Simulation summary

Crystal; Case; Theory; Remark; Distance from Si to its nearest bonded Ni neighbour [Å]; Length of the longest silicon–nickel bond [Å]; d_Si-Si [Å]; d(Si–C_ads) [Å]
bare NiSi(010), in the setting Pnma, whose b is the shortest axis; "surface Si atom (bonded to 4 Ni and Si, and to C of the adsorbate; 0.1 Å above the adsorbate-free surface's top heavy atom) beside reacted CF2 (split into CF (on Ni and Si) and F (on Si)), coverage 0.89 per nm²"; r2SCAN+rVV10; "the thin slab distorts; the surface is metastable, as it has a lower form; other products may be lower"; 2.32; 2.41; 2.55; 1.91